Simulation summary

Mn4O7 (P-1); r2SCAN+U; ΔE vs. competing phases: 35 meV/atom
Be2MnO4 (C2/m); r2SCAN+U; ΔE vs. competing phases: 41 meV/atom
Ba2NiRhO6 (R-3m); r2SCAN+U; ΔE vs. competing phases: 3 meV/atom; DOS at the Fermi level: 0.45 per eV per atom
K2Sn2O3 (I213); PBE; ΔE vs. competing phases: -58 meV/atom
Bi2Ge7Te10 (R3m); r2SCAN+rVV10; ΔE vs. competing phases: 40 meV/atom; energy of cohesion: 3.17 eV per atom
Na5Tl2Cl7 (Cmmm); r2SCAN+rVV10; ΔE vs. competing phases: 38 meV/atom
half-Heusler LiMgBi; r²SCAN; ΔE vs. competing phases: -80 meV/atom
NaV2Br6 (Fdd2); r2SCAN+U; ΔE vs. competing phases: 29 meV/atom
Mn2Cr5O12 (Cc); r2SCAN+U; ΔE vs. competing phases: 77 meV/atom
LiOsWO6 (P42nm); r²SCAN; ΔE vs. competing phases: 38 meV/atom
NaBaTa2O6 (P4/mmm); r²SCAN; ΔE vs. competing phases: 16 meV/atom; DOS at the Fermi level: 0.17 per eV per atom
Mn3Fe3Si2 (Im-3m); PBE; ΔE vs. competing phases: 96 meV/atom; DOS at the Fermi level: 0.56 per eV per atom
Lu4Ag4O9 (Cm); r²SCAN; ΔE vs. competing phases: 51 meV/atom
delafossite AgInO2 (R-3m); r²SCAN; ΔE vs. competing phases: -31 meV/atom
CrVBr4 (C2/c); r2SCAN+U; ΔE vs. competing phases: 9 meV/atom
KScV3O5 (Pm); r2SCAN+U; ΔE vs. competing phases: 38 meV/atom
orthorhombic CsPbBr3 (Pnma); r2SCAN+rVV10; ΔE vs. competing phases: 34 meV/atom
CaB2O4 (P21/c); r²SCAN; ΔE vs. competing phases: 28 meV/atom
As2Se3 (P-3m1); r2SCAN+rVV10; ΔE vs. competing phases: 39 meV/atom
Li4BiS2Br3 (P3m1); r2SCAN+D4; ΔE vs. competing phases: 10 meV/atom
BaHg3Tl (I-4m2); r²SCAN; ΔE vs. competing phases: 25 meV/atom
Cs2PtP2 (Cmcm); PBE; ΔE vs. competing phases: 258 meV/atom; energy of cohesion: 3.09 eV per atom; DOS at the Fermi level: 0.88 per eV per atom
ScCrFeSi2 (Cmme); r²SCAN; ΔE vs. competing phases: 55 meV/atom; DOS at the Fermi level: 0.40 per eV per atom
NiFe2VO6 (Pc); r²SCAN; ΔE vs. competing phases: 47 meV/atom; energy of cohesion: 5.42 eV per atom